Computed values

AlN, chromium incorporated on the aluminum sublattice, charge -2, spin 5/2, about C3v symmetry, nucleus: Al with 4 N at 1.88 to 1.89 Å, 5.1 Å from the atom with the most spin | DD-PBE0 on HSE06 geometries | quadrupole coupling eQVzz/h of ²⁷Al: -0.61 MHz | net spin on the atom (in its Voronoi cell): 0.004 electrons
4H-SiC, vanadium incorporated on the silicon sublattice, in its lowest form at each charge | DD-r²SCAN (remark: not checked against measurements) | relaxation volume (charge +1, Fermi level at the valence band top): 2.0 Å³ | relaxation volume (charge +1, Fermi level at the conduction band bottom): 2.5 Å³ | slope of the formation energy with tensile biaxial strain in the (001) plane (charge +1, Fermi level at the valence band top): -95 meV/% | slope of the formation energy with tensile strain under uniaxial stress along [100] (charge +1, Fermi level at the valence band top): -38 meV/%
fluorinated monoclinic HfO2(-111), with 18.3 F per nm², then modified (O replaced by 2 F: 2.3 per nm²), recoil ejection of HfF from the surface, kick along the outward normal to the group HfF as a whole, which has 4 Hf-F and 1 Hf-O bonds to the surface and whose Hf lies 2.01 Å below the highest atom, 1.31 nm² cell at 0 K | r²SCAN | mean Bader charge of the O bonded to it (before the kick): -1.27 e
an O vacancy in amorphous In-Ga-Zn oxide (In:Ga:Zn = 3:1:2), 168-atom sample no. 6 | HSE06 + transition-state theory with r²SCAN prefactors (remark: a learned potential made the glass; not checked against measurements; corrected for the glass's own relaxation; a lower path may be missing) | log10 of the diffusivity's Arrhenius prefactor in cm²/s (charge +2, 100 to 400 °C): -0.5
α-Al2O3 [R-3c], molybdenum incorporated on the aluminum sublattice, charge -1, spin 1, about C3 symmetry, nucleus: O with 3 Al at 1.80 to 2.00 Å and 1 Mo at 2.12 Å, 2.12 Å from the atom with the most spin, mean of 3 alike | HSE06 | isotropic ¹⁷O hyperfine coupling a: 1.27 MHz | axial ¹⁷O hyperfine coupling b (A∥ = a + 2b): -1.71 MHz | quadrupole coupling eQVzz/h of ¹⁷O: 2.44 MHz | field-gradient asymmetry η: 0.61 | net spin on the atom (in its Voronoi cell): 0.047 electrons | net p spin on the atom (in its PAW sphere): 0.010 electrons
a single W adatom on Al(111) under 3% of biaxial tension | r²SCAN+rVV10 (remark: functionals disagree on its spin) | distance to the nearest Al atom (at the easiest hop's saddle): 2.43 Å | height above the clean surface's outermost atom (at the easiest hop's saddle): 1.55 Å | magnitude of its Hirshfeld spin moment (at the easiest hop's saddle): 2.02 μB
B diffusion along the coincidence interface of Mo(001) with TiN(001), matched at 8:9 surface cells, rotated by 45°, TiN strained by -0.7% and -0.7% | r²SCAN (remark: this method missed its lab check; an idealized interface) | energy of the substitutional B above the most stable state of B there: 0.00 eV | energy of the interstitial B above the most stable state of B there: 0.15 eV
NbN [Fm-3m], in shear on (111) along [-1-12], other stresses relaxed | r²SCAN (remark: in r2SCAN the structure is unstable, or nearly so, even before it's strained) | volume change (at 1.4% shear strain): 0.0 % | volume change (at 3.5% shear strain): 0.0 % | volume change (at 7% shear strain): 0.2 % | volume change (at 10.5% shear strain): 0.5 % | volume change (at 14% shear strain): 0.9 % | volume change (at 17.5% shear strain): 1.4 %
Hf-alloyed BaZrO3 perovskite with 4 Hf on the Zr sublattice per 8 formula units, one quasi-random cell, stress-free, space group P2/m, pseudocubic axes a ≤ b ≤ c | LDA (remark: not checked against measurements; its symmetry isn't settled) | lattice constant a: 4.130 Å | lattice constant b: 4.130 Å | lattice constant c: 4.148 Å | volume per formula unit: 70.74 Å³ | mean bond angle at the anions that join octahedra: 173.1 degrees
β-PbF2(111) surface, reaction Pb* + 2 F* + 2 Hacac(g) → Pb vacancy + Pb(acac)2(g) + 2 HF(g) at a top Pb atom (originally bonded to 7 F), 1.35 nm² cell | ωB97M-V//r²SCAN+rVV10 (remark: r2SCAN+rVV10 missed its lab check on which materials etch; may include a rearrangement of the surface; the vacancy's form may be peculiar to r2SCAN+rVV10) | overall reaction energy per atom removed: 2.44 eV
single interstitial Ga atom in a-Ta3N5, charge +3, mean over cells' lowest sites | r²SCAN (remark: this method missed its lab check; a learned potential made the glass) | distance from Ga to its nearest atom: 1.94 Å
SiH2(CH3)2 adsorbed on W(110) | rev-vdW-DF2 (remark: this method missed its lab check on binding energies) | harmonic free energy of adsorption at 10 Pa (200 °C): -1.09 eV | harmonic free energy of adsorption at 10 Pa (300 °C): -0.83 eV | harmonic free energy of adsorption at 10 Pa (400 °C): -0.57 eV
CO on Si/Ti-terminated Ti5Si3(0001) | RPBE//rev-vdW-DF2 (remark: the same calculation in rev-vdW-DF2 missed its lab check on binding energies; the program warned about an electronic state) | harmonic free energy of adsorption at 10 Pa (200 °C): -0.57 eV | harmonic free energy of adsorption at 10 Pa (300 °C): -0.32 eV | harmonic free energy of adsorption at 10 Pa (400 °C): -0.08 eV
thermal ALD of Cu on Cu(111) from [CuCl]3, then AlH3(N(CH3)3), doses: 10 Pa for 2 s then 100 Pa for 10 s, with 5 s purges | a mean-field microkinetic model on optB88-vdW//rev-vdW-DF2 (worse than guessing on published processes) (remark: this model missed its lab check; growth may be false or begin too cold, as the functionals may put it too far downhill; unlimited, CVD-like growth from an endless supply of gas, off the film's composition; the co-reactant alone keeps depositing its own metal) | net Cu growth per cycle (200 °C): 93 atoms/nm² | net Cu growth per cycle (300 °C): 90 atoms/nm² | net Cu growth per cycle (400 °C): 86 atoms/nm²
ordered Hf0.5Zr0.5O2 [Cmmm], cerium incorporated on the zirconium sublattice | HSE06 (remark: this charge state isn't settled) | distance from the Ce atom to its nearest neighbour, O (charge +2): 2.09 Å | displacement of the Ce atom from the lattice site (charge +2): 0.50 Å
a-InGaZnO4 obtained at a quenching rate of 270 K ps⁻¹, O atom (bonded to 2 In, 1 Ga and 1 Zn; 3.64 Å from the defect) at interstitial H (charge +1; as a hydroxyl; nearest metals Ga at 2.4 Å, Zn at 2.5 Å, Ga at 3.2 Å, Ga at 3.3 Å and In at 3.4 Å) | HSE06 on r²SCAN geometries (remark: such values missed their lab check; a learned potential made the glass) | quadrupole coupling C_Q of ¹⁷O: 1.08 MHz